SnN2Se2 (C2/m)
functional: r2SCAN+rVV10
me*: 0.48 m0

CdRbSe2Tl (C2/m, no. 12)
functional: r2SCAN+rVV10
me*: 0.59 m0

LiRbS4Tb2 (Cmcm, no. 63)
functional: r2SCAN
me*: 0.57 m0

claudetite I (As2O3)
functional: r2SCAN+rVV10
me*: 0.92 m0